First-principles data

Calculations on GeSiO4 [No. 113] (-1% biaxial strain in the (001) plane) with HSE06@PBE yield a theoretical band gap of 5.09 eV.